Calculated properties

With PBEsol, we obtain for Hf substituting for Sc in ScCu3Ga2 (P63/mmc) (1 in 6) a density of states within about 0.4 eV of the Fermi energy of 0.366 states/eV per atom.
With TM, we obtain for Ta5TiC3 (R3) a density of states within about 0.4 eV of the Fermi energy of 0.486 states/eV per atom.
With PBEsol, we obtain for an Ir dopant on a Ni site (Ir_Ni) in NiTi2 (Fd-3m) (1 in 8) a density of states within about 0.4 eV of the Fermi energy of 1.403 states/eV per atom.
Calculations on a Pd dopant on a Cu site (Pd_Cu) (site 1 of 3) in Sn5Cu6Au (P-6m2) (1 in 18) with LDA yield a density of states within about 0.4 eV of the Fermi energy of 0.359 states/eV per atom.
Calculations on Sc3CAs (Cmcm) with PBEsol yield a density of states within about 0.4 eV of the Fermi energy of 0.750 states/eV per atom.
With HSE06, we obtain for Sc6Ge2PS3 (P-1) a density of states within about 0.4 eV of the Fermi energy of 0.181 states/eV per atom.
With r2SCAN+D3(BJ)-ATM+SOC, we obtain for an O dopant on a N site (O_N) (site 1 of 3) in Nb6TaC2N5 (P-6m2) (20% O) a density of states within about 0.4 eV of the Fermi energy of 0.240 states/eV per atom.
With r2SCAN-L, we obtain for a neutral vacancy on the Ba sublattice (V_Ba) in PtBa2LiO6 (Fm-3m) (40-atom cell) a density of states within about 0.4 eV of the Fermi energy of 0.841 states/eV per atom.
Calculations on GaV3N (Cmcm) with SCAN yield a density of states within about 0.4 eV of the Fermi energy of 0.713 states/eV per atom.
With HSEsol, we obtain for Tc2P3 (C2/m) a density of states within about 0.4 eV of the Fermi energy of 0.196 states/eV per atom.
Calculations on Rh3IrCa2 (R-3m) with optB88-vdW yield a density of states within about 0.4 eV of the Fermi energy of 1.052 states/eV per atom.
With LDA, we obtain for a neutral vacancy on the Zr sublattice (V_Zr) in Al3Cu2PtZr3 (P31m) (27-atom cell) a density of states within about 0.4 eV of the Fermi energy of 0.665 states/eV per atom.
With AM05, we obtain for a neutral vacancy on the C sublattice (V_C) (next to 3 Si and 1 Sn) in SnSi6C2Ge5 (P1) (28-atom cell) a density of states within about 0.4 eV of the Fermi energy of 0.207 states/eV per atom.
Calculations on a Hf dopant on an In site (Hf_In) (6-fold site) in In3Se4 (R-3m) (1 in 12) with MS0 yield a density of states within about 0.4 eV of the Fermi energy of 0.321 states/eV per atom.
Calculations on a Pd dopant on a Ru site (Pd_Ru) (site 2 of 2) in Ru2Si (Pnma) (1 in 16) with r2SCAN yield a density of states within about 0.4 eV of the Fermi energy of 0.716 states/eV per atom.
Calculations on Os2B3 (P63/mmc) with HSE06 yield a density of states within about 0.4 eV of the Fermi energy of 0.125 states/eV per atom.
Calculations on a neutral La interstitial (La_i) in Bi2PdLa (C2/m) (32-atom cell) with r2SCAN yield a density of states within about 0.4 eV of the Fermi energy of 0.478 states/eV per atom.
Calculations on P substituting for N (4-fold site) in U2N3 (P-3m1) (1 in 18) with r2SCAN yield a density of states within about 0.4 eV of the Fermi energy of 0.650 states/eV per atom, a spin polarisation near the Fermi level of 97.74 %, a M_tot per cell of 18 μB and a maximum local spin moment of 1.363 μB.
With BEEF-vdW, we obtain for In3CuLa (Fmm2) a density of states within about 0.4 eV of the Fermi energy of 0.422 states/eV per atom.
With HSE06, we obtain for a B dopant on a C site (B_C) (site 1 of 3) in GeSi12C3 (Cm) (1 in 6) a density of states within about 0.4 eV of the Fermi energy of 0.061 states/eV per atom.
With PBEsol, we obtain for a Cl dopant on a Te site (Cl_Te) in zirconium monotelluride (P-6m2) (1 in 18) a density of states within about 0.4 eV of the Fermi energy of 0.376 states/eV per atom.
With PBEsol, we obtain for VNi7 (Fm-3m) a density of states within about 0.4 eV of the Fermi energy of 1.426 states/eV per atom, a spin polarisation near the Fermi level of -17.64 % and a maximum local spin moment of 0.517 μB.
With r2SCAN, we obtain for a Pt dopant on a Pd site (Pt_Pd) (site 4 of 4) in Pd9Sc2Te (P4/mmm) (2.78% Pt) a density of states within about 0.4 eV of the Fermi energy of 0.597 states/eV per atom.
Calculations on NbHf3Sc2N6 (C2/m) with PBEsol yield a density of states within about 0.4 eV of the Fermi energy of 0.261 states/eV per atom.